Calculated properties

thermal ALD of Mo on Mo(110) from MoHCp(CO)3, then HI, then H2, doses: 10 Pa for 2 s then 100 Pa for 10 s then 100 Pa for 10 s, with 5 s purges | a mean-field microkinetic model on RPBE//rev-vdW-DF2 (worse than guessing on published processes) (remark: this model missed its lab check; the model has no sink for the precursor's carbon, so any that stays limits growth; self-limited growth, with solid C favoured) | net Mo GPC at 400 °C: 0.53 atoms/nm²
amorphous SiOCN containing 11 atomic percent hydrogen (modeled as Si₄₀O₄₀N₁₈C₁₀H₁₄), reaction Si-N + HF → Si-F + H-N of one molecule with one Si-N bond, single representative site, d(Si–N) = 1.72 Å, attacked Si coordination: 2 O + 2 N, leaving N coordination: 3 Si, ∠Si–N–Si = 118° and 118° to the breaking bond | r2SCAN+rVV10 (remark: barely checked against measurements; the glass is a bond-switching model; other bonds change too; probably about 0.2 eV too low, to judge by coupled cluster on molecules; the highest of 2 saddles; the attacked bond doesn't fully break) | transition-state energy relative to the gas-phase molecule and pristine glass: 1.31 eV | ΔE‡ relative to the molecule's lowest minimum beside the bond: 1.65 eV
the aqueous cleavage of the Si-N bond of Si(OH)3-NHSiH3 (a cluster model of silicon nitride) by water (helped by HF), 3 further explicit waters, etchant at 1 mol/L, associative path | r2SCAN-D4/SMD//B3LYP-D4 (remark: this method missed its lab check; in ωB97M-V/SMD it lies below a neighboring minimum, so is no barrier from that side) | ΔG(TS2, Si–N cleavage + H transfer) vs. separated reactants at 25 °C: 26.7 kJ/mol
unsupported 6-cation-layer (100) slab cleaved from ferroelectric o-HfO₂ (Pca21), uncapped slab with 1×2 periodicity, polar axis ∥ c | one-shot HSE06 on r2SCAN+rVV10 orbitals and geometries (remark: not checked against measurements; the k-mesh can miss a band edge) | electron affinity E_vac − EC (bulk EC, avg. of both faces): 2.54 eV
otherwise H-covered Si(001)-2×1 with unrebonded SB steps, reaction GeH4(g) → GeH3* + H* (dissociative adsorption) at two neighbouring atoms of a step's edge (bare Si and bare Si), 4.73 nm² cell | rev-vdW-DF2//r2SCAN+rVV10 (remark: r2SCAN+rVV10 missed its lab check on barriers; a spin crossing wasn't calculated) | activation barrier from the adsorbed state: -0.08 eV | ETS relative to separated reactants: -0.29 eV | reverse barrier: 2.12 eV | overall energy barrier (largest rise from any state to a later one): 0.00 eV
Al(dmap) adsorbed on Al-terminated θ-CuAl2(001) precovered with 2.7 dmap per nm², 1.83 nm² cell, dmap: 1-dimethylamino-2-propoxide | rev-vdW-DF2 (remark: the surface itself rearranges; the search may have missed a lower arrangement of the layer) | net charge of the adsorbed species by Bader analysis: 0.03 e | work function change upon adsorption, ΔΦ: -0.39 eV | highest harmonic vibrational frequency of the adsorbate: 3034 cm^-1
homogeneous gas reaction in which PtCl₂(CO)₂ and AlH(CH₃)₂ swap ligands to yield PtHCl(CO)₂ and Al(CH₃)₂Cl | ωB97X-D3(BJ) | length of the reacting Pt–Cl bond in the first reactant: 2.28 angstrom | Pt-Cl Mayer BO (reacting bond, reactant 1): 0.81 | q_Hirshfeld(Pt) in the first reactant: 0.33 e | length of the reacting Al–H bond in the second reactant: 1.59 angstrom | Mayer bond order in reactant 2 of the Al–H bond involved in the reaction: 0.94 | Hirshfeld atomic charge q(Al) in the second reactant: 0.55 e
a-InGaZnO₄ (low density, 4.75 g/cc), Ga atom (bonded to 4 O; 3.64 Å from the defect) at an O vacancy holding one H (charge -1; as H on metal; the missing O was bonded to 2 In and 1 Zn; nearest metals In at 2.1 Å, In at 2.1 Å, Zn at 2.2 Å, Zn at 2.7 Å and Zn at 3.6 Å) | r2SCAN meta-GGA (remark: not checked against measurements; a learned potential made the glass; metals trap two of the electrons, and in HSE06 such forms are almost never as stable as charge +1; without the cell's charged background, about 0.2 eV higher per unit of positive charge; with the core hole its sign may differ) | Ga 1s XPS binding energy shift (initial-state approximation) referenced to the mean of all Ga sites in the defect-free film: -0.07 eV | Ga 1s binding energy shift in the initial-state approximation, relative to the same atom without the defect: 0.04 eV